Simulation summary

r2SCAN run on TiCu4ZnIn2 (P4/mmm) finished: magnitude of the Cu quadrupole coupling constant = 5.42 MHz, highest zero-field quadrupole resonance frequency of the Cu nuclei = 2.71 MHz, electric field gradient Vzz at Zn = 2.25 ×10²¹ V/m², Zn quadrupolar asymmetry parameter ηQ = 0.00, magnitude of the Zn quadrupole coupling constant = 6.63 MHz, highest zero-field quadrupole resonance frequency of the Zn nuclei = 1.99 MHz
r2SCAN run on Ba4Au3Bi (I4/mmm) finished: magnitude of the Bi quadrupole coupling constant = 28.4 MHz, highest zero-field quadrupole resonance frequency of the Bi nuclei = 4.74 MHz
r2SCAN+rVV10 run on Y6InAs2Te3 (C2/m) finished: magnitude of the As quadrupole coupling constant = 9.08 MHz, highest zero-field quadrupole resonance frequency of the As nuclei = 4.66 MHz
r2SCAN+rVV10 run on β-GaS (P63/mmc) finished: magnitude of the S quadrupole coupling constant = 9.51 MHz, highest zero-field quadrupole resonance frequency of the S nuclei = 4.76 MHz
r2SCAN run on LaIrCuIn5 (Imm2) finished: magnitude of the Cu quadrupole coupling constant = 8.14 MHz, highest zero-field quadrupole resonance frequency of the Cu nuclei = 4.17 MHz
r2SCAN run on Ni5Cu2Zn2 (C2/m) finished: magnitude of the Zn quadrupole coupling constant = 2.85 MHz, highest zero-field quadrupole resonance frequency of the Zn nuclei = 0.769 MHz
r2SCAN+rVV10 run on Ba2HCl3 (Ibam) finished: magnitude of the H quadrupole coupling constant = 0.0027 MHz, highest zero-field quadrupole resonance frequency of the H nuclei = 0.0027 MHz
r2SCAN+rVV10 run on SrLaPS (R3m) finished: magnitude of the La quadrupole coupling constant = 15.7 MHz, highest zero-field quadrupole resonance frequency of the La nuclei = 3.37 MHz, electric field gradient Vzz at P = 1.11 ×10²¹ V/m², P quadrupolar asymmetry parameter ηQ = 0.00, electric field gradient Vzz at S = -0.85 ×10²¹ V/m², S quadrupolar asymmetry parameter ηQ = 0.00
r2SCAN run on Mg2AlGe (P2_1/m) finished: magnitude of the Ge quadrupole coupling constant = 12.7 MHz, highest zero-field quadrupole resonance frequency of the Ge nuclei = 2.10 MHz
r2SCAN run on Ta2Ni (Fmmm) finished: magnitude of the Ni quadrupole coupling constant = 12.4 MHz, highest zero-field quadrupole resonance frequency of the Ni nuclei = 6.32 MHz
r2SCAN+rVV10 run on HgGeAsBr (P3m1) finished: magnitude of the As quadrupole coupling constant = 80.3 MHz, highest zero-field quadrupole resonance frequency of the As nuclei = 40.1 MHz, electric field gradient Vzz at Br = 5.33 ×10²¹ V/m², Br quadrupolar asymmetry parameter ηQ = 0.00, magnitude of the Br quadrupole coupling constant = 39.8 MHz, highest zero-field quadrupole resonance frequency of the Br nuclei = 19.9 MHz
r2SCAN run on Nb2PtZn (Pmmm) finished: magnitude of the Zn quadrupole coupling constant = 13.0 MHz, highest zero-field quadrupole resonance frequency of the Zn nuclei = 3.81 MHz
r2SCAN run on ScHfIr (Pnma) finished: magnitude of the Hf quadrupole coupling constant = 536 MHz, highest zero-field quadrupole resonance frequency of the Hf nuclei = 108 MHz
r2SCAN run on LaTaN2 (Pnma) finished: magnitude of the Ta quadrupole coupling constant = 1237 MHz, highest zero-field quadrupole resonance frequency of the Ta nuclei = 265 MHz
r2SCAN run on La12Ni6Sn (Im-3) finished: magnitude of the Ni quadrupole coupling constant = 27.4 MHz, highest zero-field quadrupole resonance frequency of the Ni nuclei = 14.2 MHz, electric field gradient Vzz at Sn = 0.00 ×10²¹ V/m²
r2SCAN run on Sr3CaNi (P21/m) finished: magnitude of the Ni quadrupole coupling constant = 10.9 MHz, highest zero-field quadrupole resonance frequency of the Ni nuclei = 5.46 MHz